GGA-PBEsol run on polar orthorhombic (Pca21) Hf0.5Zr0.5O2 with Cr on 12.5% of the cation sites and compensating vacancies on 3.12% of the O sites, stress-free, one quasi-random Hf14Zr14Cr4O62 cell, uniform polarization reversal with the polar and spacer layers swapping roles (remark: the same calculation in r2SCAN+rVV10 missed its lab check; real films switch at far lower fields) finished: intrinsic coercive field from the maximum slope of the switching path, forward = 8.2 MV/cm, theoretical intrinsic coercivity from the steepest slope of the polarization-reversal path, backward = 6.0 MV/cm
GGA-PBEsol run on perovskite (KTaO₃)_8 containing 1 substitutional Nb at Ta positions, stress-free (remark: not checked against measurements) finished: energy with respect to 0.875 KTaO₃ + 0.125 KNbO₃ in their perovskite phases = 3.4 meV per formula unit
r²SCAN run on GaSb (F-43m) with Sn on 1.56% of the Ga sites (2.7×10²⁰ cm⁻³), periodic array of neutral dopants, at the undoped r2SCAN+rVV10 lattice, no spin-orbit coupling (remark: not checked against measurements) finished: computed host Eg without dopants = 0.506 eV
LAK + Landauer transport run on N solute at the fcc Rh Σ5 (001) twist boundary, interstitial, 1.38 solute atoms per nm² (remark: the same calculation in r2SCAN missed its lab check on pure metals' clean boundaries; may not be converged) finished: segregation-induced change in GB specific resistance = 0.013 fΩ m²
optB88-vdW on rev-vdW-DF2 geometries run on clean nickel (111) surface, ordered monolayer of the amine C12H27N (R-NH2 → RNH2*, R = dodecyl), 5.5 molecules per nm², 2 per cell (remark: not checked against measurements; noisy by about 0.05 eV) finished: WF of the uncoated surface = 5.39 eV
PBEsol ΔSCF on r2SCAN geometries run on α-GaN, complex formed by an As atom occupying a N lattice site and a Zn atom occupying a Ga lattice site, charge -1, atom: Ga with 3 N at 1.94 to 1.95 Å and 1 As at 2.24 Å, 2.2 Å from the defect (remark: such values missed their lab check, which had only other elements) finished: ΔEB(Ga 2p) relative to the perfect crystal = -0.56 eV
GGA-PBEsol run on Si(110) covered with hydrogen except at the reacting site, band of the Si-H stretch of SiH bonded to Ge and two Si (one mode per cell) at the reacting site after the step SiHCl3(g) → SiHCl2* + Cl* (at two bonded surface atoms (bare Ge and bare Ge)), 1.3 nm² cell (remark: not checked against measurements; the product may have lower forms; rough, from few k-points) finished: infrared intensity per cell, sum of the two in-plane polarizations = 47 km/mol
r²SCAN run on Ru [No. 194], ordered alloy with V substituting for 1 of 16 Ru atoms, neutral Ru15V cell of symmetry P-6m2, in tension along [0001], other stresses relaxed (remark: not checked against measurements; earlier instabilities weren't tested; the pure host has one before its peak) finished: ideal tensile strength (ITS, first local maximum in true stress) = 42.0 GPa, ε_eng at peak tensile stress = 10.5 %, Δσ_ideal/σ_ideal(pure host) = -7.7 %
ωB97M-V with measured sublimation enthalpies run on WCl₅ + 5/2 Al(CH₃)₃ → W + 5/2 Al(CH₃)Cl₂ + 5/2 C₂H₆ (solid W, all other species gaseous) (remark: this method missed its lab check) finished: change in enthalpy on reaction, ΔH, at 298 K = -7.05 eV
RPBE//rev-vdW-DF2 run on fragmentation of adsorbed SiH₂I₂ into adsorbed SiH₂I and one iodine adatom on the Si-terminated (111) face of C54 TiSi₂ precovered with titanium at an areal density of 17.6 atoms/nm², 1.36 nm² cell (remark: no saddle, as the path falls straight to the products; a reactant or product has no intact minimum; further bonds break past the saddle) finished: maximum energy along the proposed reaction path, relative to the gas-phase reactant = -0.46 eV
harmonic transition-state theory on r2SCAN+rVV10//rev-vdW-DF2 run on acac dissociation from adsorbed Al(acac)(CH₃)₂ to Al(CH₃)₂* + acac* on Pt(111), acac: acetylacetonate (remark: the same calculation in rev-vdW-DF2 missed its lab check on barriers; a reactant or product has no intact minimum; further bonds break past the saddle) finished: log10 of the probability of reaction per surface impingement from the gas at 300 °C = 0.0
r²SCAN run on amorphous 5:1:6 indium-gallium-zinc oxide, In atom (bonded to 5 O at 2.09 to 2.36 Å), defect-free, quenched sample 6 (remark: such values missed their lab check, which had only other elements; a learned potential made the glass) finished: QCC C_Q for In-115 = -188 MHz, EFG asymmetry parameter η = 0.50